crystal	system	method	electron affinity [eV]
GeS	sheet	PBEsol	3.31